DFT results

Formula  Space group  System  Theory  Cu–B distance in the lowest-energy configuration found [Å]
Al (aluminum)  Fm-3m, cubic  substitutional-interstitial Cu-B pair (Cu on the Al site), 108-site supercell  r2SCAN  3.59